RPBE on rescaled rev-vdW-DF2 geometries run on subsurface interstitial O under the Si-terminated IrSi(011) surface, axes b < a < c, 1.3 O atoms/nm², most stable site 2.15 to 4.3 Å deep (remark: the same calculation in rev-vdW-DF2 missed its lab check on pure metals; a whole plane shifted sideways, so it may depend on the slab's size) finished: absorption energy (O taken from gaseous H2O minus H2, negative if exothermic) = 2.71 eV, energy relative to O on the surface = 2.34 eV